Relaxed structures from a DFT study of Bi on Si's site next to Bi on Si's site in Si (Fd-3m)

They can include metastable forms and reference structures, such as a clean host or a free molecule. Learned potentials proposed many of the starting structures, and made any amorphous part.

A periodic cell (Bi2Si214, charge +1, net moment 1 μB), relaxed in HSE06:
216
Lattice="16.3327 0 0 0 0 16.3327 0 -16.3327 0" pbc="T T T"
Si 6.137 -15.651 0.681
Si 11.559 -15.656 0.676
Si 3.437 -12.903 0.685
Si 8.848 -12.93 0.679
Si 14.295 -12.92 0.676
Si 0.687 -10.208 0.681
Si 6.139 -10.205 0.681
Si 11.569 -10.209 0.679
Si 3.413 -7.499 0.679
Si 8.844 -7.499 0.681
Si 14.291 -7.498 0.681
Si 0.672 -4.823 0.722
Si 6.138 -4.773 0.679
Si 11.542 -4.798 0.685
Si 3.462 -2.033 0.721
Si 8.847 -2.048 0.681
Si 0.864 -15.456 0.876
Si 14.095 -2.225 0.876
Si 4.775 -14.292 2.04
Si 10.207 -14.291 2.041
Si 2.048 -11.565 2.043
Si 7.491 -11.572 2.041
Si 12.93 -11.568 2.041
Si 4.773 -8.853 2.042
Si 10.211 -8.852 2.041
Si 15.656 -8.854 2.042
Si 7.493 -6.133 2.042
Si 12.932 -6.136 2.04
Si 10.204 -3.409 2.043
Si 7.493 -0.684 2.042
Si 15.643 -14.229 2.103
Si 2.055 -6.16 2.068
Si 15.668 -3.451 2.093
Si 4.8 -3.416 2.068
Si 2.09 -0.696 2.093
Si 12.868 -0.671 2.103
Si 8.848 -15.653 3.402
Si 14.295 -15.656 3.412
Si 3.437 -15.647 3.429
Si 0.69 -12.892 3.44
Si 6.133 -12.931 3.401
Si 11.573 -12.934 3.398
Si 3.411 -10.21 3.403
Si 8.851 -10.212 3.401
Si 14.292 -10.209 3.402
Si 0.683 -7.509 3.417
Si 6.13 -7.491 3.401
Si 11.57 -7.494 3.401
Si 3.409 -4.77 3.406
Si 8.849 -4.772 3.403
Si 14.286 -4.798 3.429
Si 11.531 -2.051 3.44
Si 0.683 -2.044 3.419
Si 6.148 -2.044 3.417
Si 2.048 -14.289 4.767
Si 7.491 -14.291 4.761
Si 12.93 -14.291 4.764
Si 4.771 -11.572 4.76
Si 10.212 -11.573 4.759
Si 15.651 -11.549 4.783
Si 2.051 -8.858 4.768
Si 7.491 -8.852 4.76
Si 12.93 -8.852 4.761
Si 4.772 -6.132 4.763
Si 10.211 -6.131 4.76
Si 15.658 -6.148 4.779
Si 2.05 -3.411 4.767
Si 7.497 -3.412 4.768
Si 12.929 -3.409 4.767
Si 4.787 -0.686 4.779
Si 10.188 -0.679 4.783
Si 15.654 -0.682 4.773
Si 0.687 -15.651 6.124
Si 6.139 -15.651 6.127
Si 11.569 -15.653 6.123
Si 3.411 -12.929 6.122
Si 8.851 -12.931 6.12
Si 14.292 -12.93 6.123
Si 0.687 -10.205 6.127
Si 6.13 -10.211 6.121
Si 11.571 -10.212 6.12
Si 3.411 -7.491 6.121
Si 8.85 -7.491 6.121
Si 14.29 -7.499 6.127
Si 0.685 -4.773 6.123
Si 6.13 -4.771 6.121
Si 11.569 -4.772 6.122
Si 3.412 -2.046 6.123
Si 8.844 -2.048 6.127
Si 14.291 -2.048 6.124
Si 4.773 -14.29 7.479
Si 10.211 -14.291 7.48
Si 15.656 -14.29 7.478
Si 2.051 -11.564 7.474
Si 7.491 -11.572 7.48
Si 12.931 -11.572 7.48
Si 4.77 -8.85 7.482
Si 10.211 -8.852 7.48
Si 15.654 -8.858 7.474
Si 2.049 -6.132 7.478
Si 7.49 -6.131 7.482
Si 12.929 -6.133 7.479
Si 4.772 -3.409 7.478
Si 10.203 -3.412 7.474
Si 15.654 -3.411 7.477
Si 2.05 -0.682 7.477
Si 7.497 -0.682 7.474
Si 12.93 -0.684 7.478
Si 3.413 -15.653 8.833
Si 8.844 -15.651 8.833
Si 14.291 -15.651 8.834
Si 0.683 -12.915 8.823
Si 6.13 -12.931 8.841
Si 11.57 -12.931 8.838
Si 3.411 -10.211 8.841
Si 8.85 -10.211 8.841
Si 14.29 -10.205 8.833
Si 0.69 -7.514 8.818
Si 6.129 -7.49 8.842
Si 11.57 -7.491 8.841
Si 3.411 -4.771 8.837
Si 8.85 -4.771 8.841
Si 14.292 -4.773 8.833
Si 6.153 -2.051 8.818
Si 0.687 -2.048 8.827
Si 11.554 -2.044 8.823
Si 2.055 -14.264 10.172
Si 7.493 -14.29 10.199
Si 12.932 -14.292 10.196
Si 4.772 -11.569 10.2
Si 10.211 -11.572 10.201
Si 15.658 -11.553 10.184
Si 2.049 -8.854 10.2
Si 7.49 -8.85 10.201
Si 12.929 -8.853 10.199
Si 15.65 -6.172 10.16
Si 4.768 -6.129 10.203
Si 10.208 -6.132 10.2
Si 2.045 -3.406 10.189
Si 7.493 -3.409 10.2
Si 12.904 -3.416 10.172
Si 4.811 -0.679 10.16
Si 10.193 -0.686 10.184
Si 15.658 -0.687 10.182
Si 0.672 -15.61 11.509
Si 11.542 -15.647 11.534
Si 14.286 -12.903 11.534
Si 0.697 -4.834 11.498
Si 3.473 -2.058 11.498
Si 14.25 -2.033 11.509
Si 6.138 -15.653 11.559
Si 3.409 -12.926 11.562
Si 8.849 -12.929 11.56
Si 0.685 -10.209 11.56
Si 6.13 -10.211 11.561
Si 11.569 -10.21 11.56
Si 3.411 -7.495 11.561
Si 8.85 -7.491 11.561
Si 14.292 -7.499 11.559
Si 6.134 -4.772 11.561
Si 11.566 -4.77 11.562
Si 8.848 -2.046 11.56
Si 15.479 -3.604 12.728
Si 2.244 -0.507 12.728
Si 4.8 -14.264 12.916
Si 10.204 -14.289 12.923
Si 15.668 -14.239 12.881
Si 2.05 -11.565 12.921
Si 7.497 -11.564 12.92
Si 12.929 -11.565 12.923
Si 4.772 -8.854 12.923
Si 10.203 -8.858 12.92
Si 15.654 -8.855 12.921
Si 12.904 -6.16 12.916
Si 2.045 -6.143 12.926
Si 7.493 -6.132 12.923
Si 4.783 -3.406 12.926
Si 10.204 -3.411 12.921
Si 7.494 -0.682 12.921
Si 12.878 -0.696 12.881
Si 14.095 -15.456 14.107
Bi 0.846 -2.206 14.126
Si 8.847 -15.651 14.284
Si 3.462 -15.611 14.299
Si 0.683 -12.913 14.288
Si 6.148 -12.915 14.288
Si 11.531 -12.892 14.281
Si 3.412 -10.209 14.286
Si 8.844 -10.205 14.284
Si 14.291 -10.208 14.284
Si 0.687 -7.505 14.284
Si 6.153 -7.514 14.281
Si 11.554 -7.509 14.288
Si 3.473 -4.834 14.274
Si 8.848 -4.772 14.286
Si 14.25 -4.823 14.299
Si 6.144 -2.048 14.284
Si 11.553 -2.044 14.288
Si 7.493 -14.29 15.648
Si 2.09 -14.239 15.636
Si 4.787 -11.553 15.646
Si 12.93 -8.854 15.648
Si 10.193 -6.148 15.646
Si 15.658 -6.15 15.646
Si 12.878 -3.451 15.636
Si 4.789 -0.686 15.646
Si 12.868 -14.229 15.661
Si 15.654 -11.559 15.65
Si 10.188 -11.549 15.653
Si 2.05 -8.855 15.65
Si 7.497 -8.858 15.65
Si 4.811 -6.172 15.653
Si 7.494 -3.411 15.65
Si 10.198 -0.682 15.65
Si 2.244 -3.604 15.825
Bi 15.507 -0.535 15.797
